{"formula": "ordered Si0.875Ge0.125", "sg": "P-43m, No. 215", "xc": "DFT (PBE)", "V/N [Å3/atom]": 21}
{"formula": "ScBiSe2Te", "sg": "R3m", "xc": "PBE+D3(BJ)", "theoretical energy gap [eV]": 0.2}
{"formula": "HfZrSiGeO8", "sg": "I-4m2, No. 119", "case": "+3.6% (001) biaxial strain", "xc": "PET-MAD-S 1.6 (machine-learned potential)", "total energy per atom referenced to zero strain [meV per atom]": 31.43, "average in-plane normal stress (+ tensile, − compressive) [GPa]": 11.35}
{"formula": "NiFe2", "sg": "Fm-3m, No. 225", "xc": "DFT (PBEsol)", "V/N [Å3/atom]": 13}
{"formula": "CoAg", "sg": "P63/mmc", "xc": "EAM (force field)", "lowest optical-branch frequency at the BZ center (negative for an imaginary mode) [1/cm]": 64.35}
{"formula": "Cd3MgS2Se2", "sg": "P3m1, No. 156", "xc": "RPBE", "lowest optical-branch frequency at the BZ center (negative for an imaginary mode) [1/cm]": 30.89}
{"formula": "CoAuNi2Si4", "sg": "Pm, No. 6", "xc": "DFT (PBE)", "electronic DOS in a window of about ±0.2 eV centered on the Fermi energy [states/eV per atom]": 0.294}
{"formula": "Cu3Zn2S5", "sg": "I4/mmm, No. 139", "xc": "DFT (PBEsol)", "lowest optical-branch frequency at the BZ center (negative for an imaginary mode) [1/cm]": 54.54}
{"formula": "ordered Si0.5Ge0.5", "sg": "R-3m, No. 166", "case": "-0.5% (11-20) biaxial strain", "xc": "MACE-MPA-0 (machine-learned potential)", "lowest optical-branch frequency at the BZ center (negative for an imaginary mode) [1/cm]": 83.70}
{"formula": "TiSeTe", "sg": "P3m1", "xc": "PBE+D3(BJ)", "density ρ [g/cm^3]": 6.133, "average nearest-neighbor distance ⟨dNN⟩ [Å]": 2.607, "unit-cell edge length a [Å]": 3.575, "lattice constant c [Å]": 6.226, "average Ti-site bond length (6 nearest neighbors) [Å]": 2.648, "experiment": "TiSeTe (CdI2 type, P-3m1): density = 5.79 g/cm³ (X-ray diffraction)"}
{"formula": "LaRhSi3", "sg": "I4mm, No. 107", "xc": "DFT (PBE)", "(ρλ)_c [10⁻¹⁶ Ω m²]": 19.33}
{"formula": "SnGe2SiO8", "sg": "C2/m, No. 12", "case": "+1.5% (001) biaxial strain", "xc": "rigid-ion Morse (force field)", "V/N [Å3/atom]": 10}